Relaxed structures from a DFT study of RuCl2(CO)3 adsorbed on Al-terminated RuAl(100) precovered with 3.7 Cl per nm²

They can include metastable forms and reference structures, such as a clean host or a free molecule. Learned potentials proposed many of the starting structures, and made any amorphous part.

A slab (Al48C3Cl6O3Ru37), relaxed in rev-vdW-DF2 with the first 48 atoms held:
97
Lattice="10.7907 0 0 -4.1503 9.9606 0 0 0 27.5" pbc="T T F"
Al 0 0 6
Al 4.15 0.83 6
Al 8.3 1.66 6
Al 1.66 2.49 6
Al 5.81 3.32 6
Al -0.83 4.15 6
Al 3.32 4.98 6
Al 7.471 5.81 6
Al 0.83 6.64 6
Al 4.98 7.471 6
Al -1.66 8.3 6
Al 2.49 9.131 6
Ru 2.075 0.415 7.496
Ru 6.225 1.245 7.496
Ru -0.415 2.075 7.496
Ru 3.735 2.905 7.496
Ru 7.886 3.735 7.496
Ru 1.245 4.565 7.496
Ru 5.395 5.395 7.496
Ru -1.245 6.225 7.496
Ru 2.905 7.056 7.496
Ru 7.055 7.886 7.496
Ru 0.415 8.716 7.496
Ru 4.565 9.546 7.496
Al 0 0 8.993
Al 4.15 0.83 8.993
Al 8.3 1.66 8.993
Al 1.66 2.49 8.993
Al 5.81 3.32 8.993
Al -0.83 4.15 8.993
Al 3.32 4.98 8.993
Al 7.471 5.81 8.993
Al 0.83 6.64 8.993
Al 4.98 7.471 8.993
Al -1.66 8.3 8.993
Al 2.49 9.131 8.993
Ru 2.075 0.415 10.489
Ru 6.225 1.245 10.489
Ru -0.415 2.075 10.489
Ru 3.735 2.905 10.489
Ru 7.886 3.735 10.489
Ru 1.245 4.565 10.489
Ru 5.395 5.395 10.489
Ru -1.245 6.225 10.489
Ru 2.905 7.056 10.489
Ru 7.055 7.886 10.489
Ru 0.415 8.716 10.489
Ru 4.565 9.546 10.489
Al 10.786 0.002 11.984
Al 4.164 0.836 12.008
Al 8.312 1.636 11.99
Al 1.66 2.475 11.979
Al 5.775 3.327 11.987
Al -0.852 4.152 11.973
Al 3.327 4.976 11.994
Al 7.461 5.804 11.998
Al 0.853 6.642 11.977
Al 5.017 7.465 11.989
Al -1.662 8.318 11.977
Al 2.472 9.152 11.977
Ru 2.083 0.419 13.503
Ru 6.242 1.264 13.544
Ru 7.859 3.696 13.476
Ru 1.203 4.527 13.488
Ru -1.214 6.264 13.485
Ru 2.948 7.08 13.472
Ru 7.086 7.859 13.547
Ru 4.556 9.522 13.522
Ru -0.424 2.113 13.555
Ru 3.699 2.927 13.56
Ru 5.391 5.412 13.591
Ru 0.407 8.687 13.551
Al 10.788 -0.001 14.764
Al 2.487 9.127 14.843
Al 4.158 0.833 14.905
Al 1.657 2.447 14.946
Al 5.789 3.337 14.858
Al -0.922 4.203 14.88
Al 3.244 5.031 14.876
Al 7.53 5.765 14.892
Al 0.908 6.599 14.865
Al -1.66 8.346 14.944
Al 8.319 1.624 14.985
Al 5.026 7.483 15.008
Cl -2.082 5.07 16.845
Cl 1.932 5.81 16.853
O 5.497 3.206 17.021
O 2.135 9.124 16.994
Cl 8.472 1.53 17.162
Cl 1.726 2.145 17.242
Cl 5.222 7.485 17.175
Cl -1.676 8.633 17.246
C 4.836 2.271 17.316
C 1.18 9.746 17.3
Ru 3.824 0.776 17.598
C 3.453 0.702 19.585
O 3.53 0.721 20.726

A slab (Al48C3Cl6O3Ru37), relaxed in rev-vdW-DF2 with the first 48 atoms held:
97
Lattice="10.7907 0 0 -4.1503 9.9606 0 0 0 27.5" pbc="T T F"
Al 0 0 6
Al 4.15 0.83 6
Al 8.3 1.66 6
Al 1.66 2.49 6
Al 5.81 3.32 6
Al -0.83 4.15 6
Al 3.32 4.98 6
Al 7.471 5.81 6
Al 0.83 6.64 6
Al 4.98 7.471 6
Al -1.66 8.3 6
Al 2.49 9.131 6
Ru 2.075 0.415 7.496
Ru 6.225 1.245 7.496
Ru -0.415 2.075 7.496
Ru 3.735 2.905 7.496
Ru 7.886 3.735 7.496
Ru 1.245 4.565 7.496
Ru 5.395 5.395 7.496
Ru -1.245 6.225 7.496
Ru 2.905 7.056 7.496
Ru 7.055 7.886 7.496
Ru 0.415 8.716 7.496
Ru 4.565 9.546 7.496
Al 0 0 8.993
Al 4.15 0.83 8.993
Al 8.3 1.66 8.993
Al 1.66 2.49 8.993
Al 5.81 3.32 8.993
Al -0.83 4.15 8.993
Al 3.32 4.98 8.993
Al 7.471 5.81 8.993
Al 0.83 6.64 8.993
Al 4.98 7.471 8.993
Al -1.66 8.3 8.993
Al 2.49 9.131 8.993
Ru 2.075 0.415 10.489
Ru 6.225 1.245 10.489
Ru -0.415 2.075 10.489
Ru 3.735 2.905 10.489
Ru 7.886 3.735 10.489
Ru 1.245 4.565 10.489
Ru 5.395 5.395 10.489
Ru -1.245 6.225 10.489
Ru 2.905 7.056 10.489
Ru 7.055 7.886 10.489
Ru 0.415 8.716 10.489
Ru 4.565 9.546 10.489
Al 10.785 0.005 11.983
Al 4.161 0.847 12
Al 8.312 1.639 11.986
Al 1.653 2.49 11.99
Al 5.779 3.325 11.99
Al -0.827 4.149 11.984
Al 3.32 4.981 12.01
Al 7.45 5.796 11.986
Al 0.859 6.633 11.973
Al 5.001 7.461 11.994
Al -1.662 8.323 11.967
Al 2.48 9.133 11.979
Ru 2.075 0.421 13.499
Ru 6.245 1.253 13.542
Ru 7.872 3.695 13.474
Ru -1.246 6.259 13.455
Ru 2.952 7.061 13.524
Ru 7.087 7.859 13.522
Ru 0.402 8.718 13.514
Ru 4.554 9.529 13.51
Ru -0.428 2.103 13.559
Ru 3.702 2.927 13.551
Ru 1.226 4.532 13.556
Ru 5.394 5.41 13.593
Al 0.854 6.636 14.75
Al 2.487 9.112 14.848
Al 6.631 9.946 14.777
Al 4.151 0.844 14.902
Al 5.795 3.329 14.854
Al -0.904 4.208 14.89
Al 7.518 5.76 14.889
Al -1.655 8.343 14.922
Al 8.316 1.625 14.986
Al 1.656 2.444 14.962
Al 3.288 5.006 14.996
Al 5.036 7.493 15.001
Cl -2.085 5.065 16.839
O 5.53 3.151 17
O 2.127 9.088 16.986
Cl 2.92 5.258 17.14
Cl 5.446 7.841 17.116
Cl 8.444 1.546 17.161
Cl 1.653 1.984 17.227
Cl -1.612 8.564 17.226
C 4.83 2.248 17.299
C 1.183 9.728 17.296
Ru 3.819 0.747 17.584
C 3.436 0.668 19.571
O 3.49 0.685 20.712

A slab (Al48C3Cl6O3Ru37), relaxed in rev-vdW-DF2 with the first 48 atoms held:
97
Lattice="10.7907 0 0 -4.1503 9.9606 0 0 0 27.5" pbc="T T F"
Al 0 0 6
Al 4.15 0.83 6
Al 8.3 1.66 6
Al 1.66 2.49 6
Al 5.81 3.32 6
Al -0.83 4.15 6
Al 3.32 4.98 6
Al 7.471 5.81 6
Al 0.83 6.64 6
Al 4.98 7.471 6
Al -1.66 8.3 6
Al 2.49 9.131 6
Ru 2.075 0.415 7.496
Ru 6.225 1.245 7.496
Ru -0.415 2.075 7.496
Ru 3.735 2.905 7.496
Ru 7.886 3.735 7.496
Ru 1.245 4.565 7.496
Ru 5.395 5.395 7.496
Ru -1.245 6.225 7.496
Ru 2.905 7.056 7.496
Ru 7.055 7.886 7.496
Ru 0.415 8.716 7.496
Ru 4.565 9.546 7.496
Al 0 0 8.993
Al 4.15 0.83 8.993
Al 8.3 1.66 8.993
Al 1.66 2.49 8.993
Al 5.81 3.32 8.993
Al -0.83 4.15 8.993
Al 3.32 4.98 8.993
Al 7.471 5.81 8.993
Al 0.83 6.64 8.993
Al 4.98 7.471 8.993
Al -1.66 8.3 8.993
Al 2.49 9.131 8.993
Ru 2.075 0.415 10.489
Ru 6.225 1.245 10.489
Ru -0.415 2.075 10.489
Ru 3.735 2.905 10.489
Ru 7.886 3.735 10.489
Ru 1.245 4.565 10.489
Ru 5.395 5.395 10.489
Ru -1.245 6.225 10.489
Ru 2.905 7.056 10.489
Ru 7.055 7.886 10.489
Ru 0.415 8.716 10.489
Ru 4.565 9.546 10.489
Al 4.168 0.86 11.96
Al 8.283 1.644 11.993
Al 1.658 2.502 11.99
Al 5.809 3.323 11.998
Al -0.833 4.174 11.981
Al 3.316 4.963 11.988
Al 7.469 5.808 12.019
Al 0.839 6.625 11.985
Al 5.004 7.482 11.99
Al -1.679 8.271 11.964
Al 2.506 9.133 11.995
Al 6.619 9.957 11.982
Ru 0.385 8.718 13.448
Ru 2.083 0.387 13.453
Ru 6.241 1.229 13.549
Ru -0.447 2.089 13.474
Ru 3.712 2.917 13.546
Ru 7.893 3.714 13.543
Ru 2.953 7.036 13.489
Ru 7.06 7.912 13.534
Ru 1.246 4.567 13.561
Ru 5.364 5.408 13.552
Ru -1.22 6.244 13.55
Ru 4.568 9.538 13.587
Al 4.147 0.833 14.752
Al -0.818 4.158 14.849
Al 0.035 0.071 14.883
Al 1.627 2.44 14.893
Al 5.796 3.31 14.853
Al 7.468 5.81 14.898
Al 0.891 6.706 14.868
Al -1.683 8.281 14.927
Al 2.455 9.079 14.894
Al 8.289 1.638 15.001
Al 3.29 4.961 15.001
Al 5.033 7.481 14.963
Cl 0.944 1.368 16.841
Cl 1.679 8.067 16.845
O 5.884 3.612 16.957
O -0.935 4.43 17.017
Cl 8.205 1.467 17.18
Cl 2.962 4.767 17.157
Cl -1.888 8.133 17.233
C 6.449 4.602 17.271
C -1.873 5.082 17.321
Cl 5.4 7.558 17.251
Ru 7.431 6.107 17.592
C 7.367 6.476 19.582
O 7.369 6.395 20.723

A slab (Al48C3Cl6O3Ru37), relaxed in rev-vdW-DF2 with the first 48 atoms held:
97
Lattice="10.7907 0 0 -4.1503 9.9606 0 0 0 27.5" pbc="T T F"
Al 0 0 6
Al 4.15 0.83 6
Al 8.3 1.66 6
Al 1.66 2.49 6
Al 5.81 3.32 6
Al -0.83 4.15 6
Al 3.32 4.98 6
Al 7.471 5.81 6
Al 0.83 6.64 6
Al 4.98 7.471 6
Al -1.66 8.3 6
Al 2.49 9.131 6
Ru 2.075 0.415 7.496
Ru 6.225 1.245 7.496
Ru -0.415 2.075 7.496
Ru 3.735 2.905 7.496
Ru 7.886 3.735 7.496
Ru 1.245 4.565 7.496
Ru 5.395 5.395 7.496
Ru -1.245 6.225 7.496
Ru 2.905 7.056 7.496
Ru 7.055 7.886 7.496
Ru 0.415 8.716 7.496
Ru 4.565 9.546 7.496
Al 0 0 8.993
Al 4.15 0.83 8.993
Al 8.3 1.66 8.993
Al 1.66 2.49 8.993
Al 5.81 3.32 8.993
Al -0.83 4.15 8.993
Al 3.32 4.98 8.993
Al 7.471 5.81 8.993
Al 0.83 6.64 8.993
Al 4.98 7.471 8.993
Al -1.66 8.3 8.993
Al 2.49 9.131 8.993
Ru 2.075 0.415 10.489
Ru 6.225 1.245 10.489
Ru -0.415 2.075 10.489
Ru 3.735 2.905 10.489
Ru 7.886 3.735 10.489
Ru 1.245 4.565 10.489
Ru 5.395 5.395 10.489
Ru -1.245 6.225 10.489
Ru 2.905 7.056 10.489
Ru 7.055 7.886 10.489
Ru 0.415 8.716 10.489
Ru 4.565 9.546 10.489
Al 4.163 0.823 11.98
Al 8.284 1.689 11.995
Al 1.631 2.503 12.003
Al 5.805 3.31 11.995
Al -0.812 4.124 11.99
Al 3.317 4.971 11.986
Al 7.479 5.81 11.968
Al 0.829 6.611 11.972
Al 4.953 7.49 11.977
Al -1.669 8.312 11.989
Al 2.518 9.145 11.985
Al -4.12 9.955 11.982
Ru 0.472 8.701 13.445
Ru -0.414 2.036 13.547
Ru 3.71 2.883 13.471
Ru 7.849 3.755 13.523
Ru 5.416 5.446 13.487
Ru -1.239 6.207 13.464
Ru 2.865 7.014 13.516
Ru 7.021 7.854 13.517
Ru 4.592 9.599 13.481
Ru 2.083 0.429 13.556
Ru 6.235 1.247 13.613
Ru 1.272 4.589 13.627
Al -0.859 4.135 14.792
Al -1.676 8.262 14.797
Al 4.15 0.795 14.854
Al 5.75 3.366 14.897
Al 3.413 4.93 14.906
Al 4.905 7.533 14.876
Al 2.579 9.1 14.884
Al 6.647 9.906 14.934
Al 8.304 1.719 15.008
Al 1.636 2.506 14.988
Al 7.51 5.822 14.983
Al 0.75 6.672 14.975
C -0.696 8.155 16.608
Cl 4.617 4.197 16.841
O 0.274 7.381 16.79
Cl 3.656 8.233 16.846
Cl 8.457 2.036 17.143
Cl 7.751 5.821 17.142
Cl -3.86 9.413 17.125
Cl 1.653 2.472 17.206
Ru -1.353 9.859 17.211
C 4.503 0.543 17.581
O 5.541 0.872 17.974
C -1.489 9.577 19.09
O -1.49 9.368 20.218

A slab (Al48C3Cl6O3Ru37), relaxed in rev-vdW-DF2 with the first 48 atoms held:
97
Lattice="10.7907 0 0 -4.1503 9.9606 0 0 0 27.5" pbc="T T F"
Al 0 0 6
Al 4.15 0.83 6
Al 8.3 1.66 6
Al 1.66 2.49 6
Al 5.81 3.32 6
Al -0.83 4.15 6
Al 3.32 4.98 6
Al 7.471 5.81 6
Al 0.83 6.64 6
Al 4.98 7.471 6
Al -1.66 8.3 6
Al 2.49 9.131 6
Ru 2.075 0.415 7.496
Ru 6.225 1.245 7.496
Ru -0.415 2.075 7.496
Ru 3.735 2.905 7.496
Ru 7.886 3.735 7.496
Ru 1.245 4.565 7.496
Ru 5.395 5.395 7.496
Ru -1.245 6.225 7.496
Ru 2.905 7.056 7.496
Ru 7.055 7.886 7.496
Ru 0.415 8.716 7.496
Ru 4.565 9.546 7.496
Al 0 0 8.993
Al 4.15 0.83 8.993
Al 8.3 1.66 8.993
Al 1.66 2.49 8.993
Al 5.81 3.32 8.993
Al -0.83 4.15 8.993
Al 3.32 4.98 8.993
Al 7.471 5.81 8.993
Al 0.83 6.64 8.993
Al 4.98 7.471 8.993
Al -1.66 8.3 8.993
Al 2.49 9.131 8.993
Ru 2.075 0.415 10.489
Ru 6.225 1.245 10.489
Ru -0.415 2.075 10.489
Ru 3.735 2.905 10.489
Ru 7.886 3.735 10.489
Ru 1.245 4.565 10.489
Ru 5.395 5.395 10.489
Ru -1.245 6.225 10.489
Ru 2.905 7.056 10.489
Ru 7.055 7.886 10.489
Ru 0.415 8.716 10.489
Ru 4.565 9.546 10.489
Al 4.161 0.806 11.988
Al 8.283 1.672 11.998
Al 1.633 2.488 11.982
Al 5.805 3.296 11.986
Al -0.827 4.143 11.986
Al 3.32 4.988 11.979
Al 7.496 5.814 11.966
Al 0.833 6.641 11.986
Al 4.963 7.5 11.972
Al -1.643 8.314 12
Al 2.496 9.131 12.015
Al 6.64 9.951 11.983
Ru 2.058 0.44 13.546
Ru -0.429 2.035 13.52
Ru 3.699 2.881 13.47
Ru 7.846 3.754 13.522
Ru 1.276 4.559 13.533
Ru 5.427 5.408 13.452
Ru -1.243 6.223 13.523
Ru 7.067 7.881 13.489
Ru 0.44 8.707 13.546
Ru 6.232 1.25 13.589
Ru 2.904 7.034 13.559
Ru 4.559 9.595 13.55
Al -0.835 4.118 14.767
Al 4.992 7.493 14.755
Al 4.15 0.83 14.852
Al 5.742 3.345 14.889
Al 3.403 4.935 14.885
Al 7.491 5.841 14.92
Al 0.831 6.612 14.866
Al -1.655 8.313 14.902
Al 6.65 9.911 14.949
Al 8.292 1.72 15.008
Al 1.61 2.505 14.977
Al 2.509 9.116 15.008
Cl 4.63 4.153 16.836
O 3.889 0.65 16.99
O 0.464 6.556 16.999
Cl 8.358 2.249 17.123
Cl 1.373 2.825 17.127
Cl 7.498 6.089 17.223
Cl 2.633 8.924 17.18
Cl 6.689 9.487 17.225
C -0.472 7.208 17.311
C -0.953 9.702 17.292
Ru -1.974 8.209 17.586
C -2.35 8.121 19.573
O -2.287 8.129 20.714

A slab (Al48Cl4Ru36), relaxed in rev-vdW-DF2 with the first 48 atoms held:
88
Lattice="10.7907 0 0 -4.1503 9.9606 0 0 0 27.5" pbc="T T F"
Al 0 0 6
Al 4.15 0.83 6
Al 8.3 1.66 6
Al 1.66 2.49 6
Al 5.81 3.32 6
Al -0.83 4.15 6
Al 3.32 4.98 6
Al 7.471 5.81 6
Al 0.83 6.64 6
Al 4.98 7.471 6
Al -1.66 8.3 6
Al 2.49 9.131 6
Ru 2.075 0.415 7.496
Ru 6.225 1.245 7.496
Ru -0.415 2.075 7.496
Ru 3.735 2.905 7.496
Ru 7.886 3.735 7.496
Ru 1.245 4.565 7.496
Ru 5.395 5.395 7.496
Ru -1.245 6.225 7.496
Ru 2.905 7.056 7.496
Ru 7.055 7.886 7.496
Ru 0.415 8.716 7.496
Ru 4.565 9.546 7.496
Al 0 0 8.993
Al 4.15 0.83 8.993
Al 8.3 1.66 8.993
Al 1.66 2.49 8.993
Al 5.81 3.32 8.993
Al -0.83 4.15 8.993
Al 3.32 4.98 8.993
Al 7.471 5.81 8.993
Al 0.83 6.64 8.993
Al 4.98 7.471 8.993
Al -1.66 8.3 8.993
Al 2.49 9.131 8.993
Ru 2.075 0.415 10.489
Ru 6.225 1.245 10.489
Ru -0.415 2.075 10.489
Ru 3.735 2.905 10.489
Ru 7.886 3.735 10.489
Ru 1.245 4.565 10.489
Ru 5.395 5.395 10.489
Ru -1.245 6.225 10.489
Ru 2.905 7.056 10.489
Ru 7.055 7.886 10.489
Ru 0.415 8.716 10.489
Ru 4.565 9.546 10.489
Al 0.006 0.003 11.985
Al 4.148 0.833 11.985
Al 8.314 1.643 11.983
Al 1.658 2.477 11.978
Al 5.779 3.342 11.981
Al -0.842 4.137 11.97
Al 3.336 4.973 11.998
Al 7.454 5.807 11.998
Al 0.85 6.654 11.974
Al 5.009 7.459 11.99
Al -1.664 8.315 11.974
Al 2.477 9.14 11.966
Ru 2.077 0.418 13.531
Ru 6.237 1.26 13.504
Ru 7.875 3.708 13.474
Ru 1.209 4.562 13.478
Ru -1.212 6.23 13.475
Ru 2.945 7.068 13.477
Ru 4.568 9.532 13.507
Ru -0.451 2.095 13.579
Ru 3.715 2.932 13.58
Ru 5.391 5.424 13.623
Ru 7.058 7.851 13.556
Ru 0.422 8.691 13.571
Al 4.171 0.835 14.793
Al 1.626 2.502 14.8
Al 5.824 3.329 14.802
Al -1.67 8.285 14.793
Al 2.515 9.133 14.781
Al 6.63 9.948 14.79
Al -0.905 4.193 14.891
Al 3.246 5.037 14.906
Al 7.538 5.757 14.914
Al 0.907 6.604 14.889
Al 8.283 1.628 14.989
Al 4.997 7.498 15.027
Cl -2.048 5.087 16.876
Cl 1.938 5.807 16.885
Cl 8.088 1.48 17.16
Cl 5.162 7.613 17.197
